First-principles data

| formula | symmetry | case | theory | remark | result |
|---|---|---|---|---|---|
| Mo(110) with adsorbed cyclo-C(CCH)CHCHCHCH | - | - | rev-vdW-DF2 | - | shortest interfacial C–Mo bond, adsorbate C to surface Mo 2.16 Å; longest C–C bond in the adsorbed species 1.50 Å |
| single W interstitial in the interior of a freestanding, 2% biaxially compressed 2H-WSe₂ monolayer | - | - | r2SCAN+rVV10 | the same atoms are lower as another defect; such values missed their lab check | (2+/+) CTL above the VBM -0.24 eV; (2+/+) CTL below the CBM 2.00 eV; vacuum-aligned ε(+2/+1) -5.50 eV; (+/0) CTL above the VBM 0.05 eV; (+/0) CTL below the CBM 1.72 eV; vacuum-aligned ε(+1/0) -5.21 eV |
| a free-standing (10-10) film of 4 cation layers cut from wurtzite (P63mc) AlN | - | bare | r2SCAN+rVV10 | not checked against measurements | E_surf (mean of both faces) 2.64 J m-2; ΔE vs. bulk WZ (P63mc) 634.4 meV per cation; size of the vacuum-level shift from one face to the other 0.01 eV |
| reaction of the OH⁻ anion with SiH(GeH₃)(SiH₃)–GeH₃ (model compound for SiGe) that cleaves the Si–Ge linkage in water | - | 1 M etchant, +3 explicit H2O, direct reaction, no adduct formed | r2SCAN-D4/SMD//B3LYP-D4 | this method missed its lab check; ωB97M-V's barriers for Ge and SiGe are far above those from measured etch rates | free energy of activation ΔG_act (25 °C, max. rise from reactants or any prior minimum) 66.8 kJ/mol; common logarithm of the transition-state theory (TST) rate per bond per second in 1 molar etchant at 25 °C 1.1 |
| unsupported 5-cation-layer slab model of the rutile (P42/mnm) TiO₂ (100) surface | - | unpassivated | PBEsol on r2SCAN+rVV10 geometries | not checked against measurements; these methods wrongly put other TiO2 phases below rutile | relative energy with respect to the bulk rutile phase (P42/mnm) 286.0 meV per cation |
| gas-phase ion-pair dissociation e⁻ + WF₄Cl₂ → WF₄Cl⁺ + Cl⁻ + e⁻ | - | - | B2GP-PLYP-D3(BJ)//ωB97X-D3(BJ) | not checked against measurements | thermochemical threshold at 0 K 8.26 eV |
| c-AsB | - | Zn interstitial, charge state +2 | GGA-PBEsol | - | Zn-B bond length (4 nearest B atoms) 2.14 Å; Zn–B stretching force constant for the 4 nearest B neighbors 5.0 eV/Å²; Zn-As bond length (6 nearest As atoms) 2.51 Å; Zn–As stretching force constant for the 6 nearest As neighbors 5.0 eV/Å² |
| transition state of the gas-phase reaction SiCl(CH3)3 + SiH3OSiOSiH3 → Si(CH3)3(SiCl(OSiH3)2) | - | singlet path; second reactant: a molecular model of a twofold Si, which is a silylene; surface modeled: silica | ωB97X-D3(BJ) | - | abs(ν_imag) 222 cm-1; sum of Hirshfeld charges on the atoms of the first reactant 0.04 e |
| interstitial H at the (112)[11̄0] symmetric tilt grain boundary in C11b WSi₂ | - | preferred interstitial site, areal solute density 1/0.82 nm⁻² | r2SCAN meta-GGA | not checked against measurements | segregation energy, E_seg, with the solute at an interstitial site in bulk WSi₂ as reference (negative for attraction) -1.10 eV |
| Σ21 (4-21)[11-2] symmetric tilt grain boundary in fluorite CoSi2 | - | - | r2SCAN meta-GGA | may depend on the cell's size | nearest-neighbor Co-Co distance (shortest) 2.70 Å; nearest-neighbour Co–Si spacing (minimum) 2.16 Å; nearest-neighbor Si-Si distance (shortest) 2.29 Å |
| the reaction CH2N* → CH2* + N* on Si-terminated HfSi(210) (axes b < c < a) | - | - | RPBE//rev-vdW-DF2 | not checked against measurements | energy of reaction with all species adsorbed separately -0.38 eV |
| gas-phase dissociation SnH2(py)⁺ → SnH2 + pyridine⁺ | - | py: pyridine | ωB97M-V//ωB97X-D3(BJ) | not checked against measurements | 0 K dissociation energy 3.20 eV |
| a-InGaZnO₄ at a low density of 4.75 g/cm³ | - | Ga atom (bonded to 4 O; 3.81 Å from the defect) at interstitial H (charge -1; as a hydroxyl; nearest metals Zn at 2.4 Å, In at 2.7 Å, In at 2.8 Å, Zn at 2.9 Å and In at 2.9 Å) | r2SCAN meta-GGA | such values missed their lab check; a learned potential made the glass; metals trap two of the electrons, and in HSE06 such forms are almost never as stable as charge +1; includes a lasting rearrangement of the glass | ⁷¹Ga quadrupolar coupling constant C_Q 29.8 MHz; quadrupolar asymmetry parameter ηQ 0.30 |
| substrate-free HfO₂ film 6 cation layers thick, cut parallel to the (001) plane of the non-polar Pbcn crystal | - | 4.9 x 5.7 x 5.2 Å reference cell for hkl, uncovered surfaces | r2SCAN+rVV10 | not checked against measurements | cation layer 1–2 spacing (surface layer = 1, avg. of both sides) 2.560 Å; cation layer 2–3 spacing (surface layer = 1, avg. of both sides) 2.629 Å; cation layer 3–4 spacing (surface layer = 1, avg. of both sides) 2.581 Å |
| a-InGaZnO (In:Ga:Zn = 2:2:1) | - | Ga atom (bonded to 4 O at 1.83 to 1.88 Å) (the higher in coupling of 2 such), sample 1, generated by quenching, no defect introduced | HSE06 on r2SCAN geometries | such values missed their lab check; a learned potential made the glass | ⁷¹Ga quadrupolar coupling constant C_Q -12.4 MHz |
| Re | #194 | Cu on Re's site at the I2 stacking fault on (0001) | r2SCAN meta-GGA | - | Bader charge on Cu at the site closest to the fault plane -0.08 e; nearest-neighbor distance of Cu on the site nearest the fault plane 2.727 Å; Bader charge of Cu far from the fault -0.12 e; nearest-neighbor distance of Cu far from the fault 2.711 Å; ΔV_rel at a site remote from the fault plane -2.6 Å3 |